Calculated properties

Q: What does PBEsol give for F6TiZn (space group R-3)?
A: The E_f is -3.01 eV per atom.